Calculations on substitutional C on an O site near the amorphous HfO$_2$/amorphous InGaZn$_4$O$_7$ interface (0.2 Å into the amorphous HfO2 from interface 1) with TASK (remark: one site in one model; one charge is only metastable; includes a wider rearrangement of the stack; the same calculation in HSE06 missed its lab check) yield a transition level above valence band of amorphous InGaZn4O7 (+4/+3) of 3.02 eV, a transition level above valence band of amorphous InGaZn4O7 (+2/+1) of 2.27 eV, a transition level above valence band of amorphous InGaZn4O7 (0/-1) of 3.14 eV and a transition level above valence band of amorphous InGaZn4O7 (0/-2) of 2.35 eV.
Calculations on near-interfacial V_O defect with one N atom added, a-Al$_2$O$_3$ on a-InGaZn$_4$O$_7$ (1.0 Å into the amorphous InGaZn4O7 from interface 1) with DFT (r2SCAN) (remark: one site in one model; a metastable level in HSE06; the glass itself may hold the carrier; a nearby site is lower; a lower state of another sort isn't counted; includes a wider rearrangement of the stack; an unsure charge correction; the same calculation in HSE06 missed its lab check) yield a transition level above valence band of amorphous InGaZn4O7 (+5/+4) of 0.45 eV.